Calculated properties

Calculations on the reaction Ru(EtCp)(dmpd)* → Ru(dmpd)* + (EtCp)* on Ru(0001) precovered with 7.5 CO per nm² (1.59 nm² cell, dmpd: 2,4-dimethylpentadienyl) with harmonic transition-state theory on r2SCAN+rVV10//rev-vdW-DF2 (remark: the same calculation in rev-vdW-DF2 missed its lab check on clean surfaces' barriers; a lower path may have been missed; the saddle is mainly another motion than the bond's breaking; may be too fast, as any rise to the separated fragments isn't counted) yield a decadic logarithm of the forward rate coefficient in s⁻¹ at 200 °C of 3.1, a decadic logarithm of the forward rate coefficient in s⁻¹ at 300 °C of 4.8 and a decadic logarithm of the forward rate coefficient in s⁻¹ at 400 °C of 6.0.

Calculations on the dissociation of adsorbed CH3CH2I into adsorbed CH2CH2I and H on I-precovered Ir(111) (4.8 I atoms per nm²) (1.03 nm² cell) with harmonic transition-state theory on RPBE//rev-vdW-DF2 (remark: the layer rearranges into a higher form than its reference, and a lower one may exist; the reactant is unbound in this method, so this means little) yield a decadic logarithm of the forward rate coefficient in s⁻¹ at 200 °C of -1.2, a decadic logarithm of the forward rate coefficient in s⁻¹ at 300 °C of 1.1 and a decadic logarithm of the forward rate coefficient in s⁻¹ at 400 °C of 2.8.

Calculations on the reaction N(CH3)2* → CH3NCH2* + H* on Co/Si-terminated CoSi2(110) with harmonic transition-state theory on rev-vdW-DF2 (remark: this method missed its lab check on barriers) yield a decadic logarithm of the forward rate coefficient in s⁻¹ at 200 °C of 1.3, a decadic logarithm of the forward rate coefficient in s⁻¹ at 300 °C of 3.3, a decadic logarithm of the forward rate coefficient in s⁻¹ at 400 °C of 4.7 and a base-10 logarithm of the per-site reverse rate constant in s⁻¹ at 300 °C and unit coverages of 4.5.

Calculations on the reaction Rh(acac)(cod)* → Rh(cyclo[CH2CH2CHCHCH2CHCHCH])(acac)* + H* on Rh(100) (acac: acetylacetonate, cod: 1,5-cyclooctadiene) with harmonic transition-state theory on optB88-vdW//rev-vdW-DF2 (remark: the same calculation in rev-vdW-DF2 missed its lab check on barriers) yield a decadic logarithm of the forward rate coefficient in s⁻¹ at 200 °C of 7.7, a decadic logarithm of the forward rate coefficient in s⁻¹ at 300 °C of 8.6, a decadic logarithm of the forward rate coefficient in s⁻¹ at 400 °C of 9.2, a base-10 logarithm of the per-site reverse rate constant in s⁻¹ at 300 °C and unit coverages of 6.2 and a log10 of the reactive sticking probability at 300 °C of 0.0.

Calculations on the dissociation of adsorbed (CH3)3CNH2 into adsorbed (CH3)3CNH and H on I-precovered Mo(110) (5.3 I atoms per nm²) (1.12 nm² cell) with harmonic transition-state theory on optB88-vdW//rev-vdW-DF2 (remark: the same calculation in rev-vdW-DF2 missed its lab check on clean surfaces' barriers; the layer rearranges into a higher form than its reference, and a lower one may exist; may be too fast, as any rise to the separated fragments isn't counted) yield a decadic logarithm of the forward rate coefficient in s⁻¹ at 200 °C of 3.9, a decadic logarithm of the forward rate coefficient in s⁻¹ at 300 °C of 5.5 and a decadic logarithm of the forward rate coefficient in s⁻¹ at 400 °C of 6.7.

Calculations on the dissociation of adsorbed CH2CNH into adsorbed CH2CN and H on the Hf/N-terminated HfN(100) surface with harmonic transition-state theory on optB88-vdW//rev-vdW-DF2 (remark: the same calculation in rev-vdW-DF2 missed its lab check on barriers) yield a decadic logarithm of the forward rate coefficient in s⁻¹ at 200 °C of 3.1, a decadic logarithm of the forward rate coefficient in s⁻¹ at 300 °C of 4.9, a decadic logarithm of the forward rate coefficient in s⁻¹ at 400 °C of 6.2, a base-10 logarithm of the per-site reverse rate constant in s⁻¹ at 300 °C and unit coverages of -1.9 and a log10 of the reactive sticking probability at 300 °C of 0.0.

With harmonic transition-state theory on r2SCAN+rVV10//rev-vdW-DF2, we obtain for the reaction CH3N(CH)CH2* → CH3NCH2* + CH* on Al-terminated NiAl(100) (remark: the same calculation in rev-vdW-DF2 missed its lab check on barriers) a decadic logarithm of the forward rate coefficient in s⁻¹ at 200 °C of 1.8, a decadic logarithm of the forward rate coefficient in s⁻¹ at 300 °C of 4.0, a decadic logarithm of the forward rate coefficient in s⁻¹ at 400 °C of 5.5 and a base-10 logarithm of the per-site reverse rate constant in s⁻¹ at 300 °C and unit coverages of -2.8.

Calculations on the elementary step CH3C(CH2)NCCH3* → CH3CNC(CH2)CH2* + H* on the Al/Cu-terminated θ-CuAl2(101) surface with harmonic transition-state theory on RPBE//rev-vdW-DF2 yield a decadic logarithm of the forward rate coefficient in s⁻¹ at 200 °C of 3.4, a decadic logarithm of the forward rate coefficient in s⁻¹ at 300 °C of 5.1, a decadic logarithm of the forward rate coefficient in s⁻¹ at 400 °C of 6.4 and a base-10 logarithm of the per-site reverse rate constant in s⁻¹ at 300 °C and unit coverages of 5.2.